{"compound": "Mg3PdAl3Ge2", "space_group": "P-62m", "method": "r2SCAN meta-GGA", "elastic constant C33 [GPa]": 134.2, "elastic constant C44 [GPa]": 43.82, "Poisson's ratio (Hill average)": 0.272, "longitudinal speed of sound in a polycrystal [km/s]": 5.814, "transverse speed of sound in a polycrystal [km/s]": 3.253, "elastic Debye temperature [K]": 415.1}
{"compound": "La2Ni4SbAs3", "space_group": "P-4m2", "method": "DFT (PBEsol)", "density of states within about 0.4 eV of the Fermi level [states/eV per atom]": 0.531}
{"compound": "Y4SeS2", "space_group": "R-3m", "method": "r2SCAN meta-GGA", "volume [Å³ per atom]": 24.2}
{"compound": "NbSe6Zr2", "system": "point defect As_Se (next to 1 Nb and 2 Zr) in a sheet, 1 out of 18", "method": "GFN1-xTB (tight binding)", "remark": "doubtful: the cells may differ in a second way, such as a distortion that only some of them made, so their differences needn't come from the stated change", "density of states within about 0.4 eV of the Fermi level [states/eV per atom]": 0.671}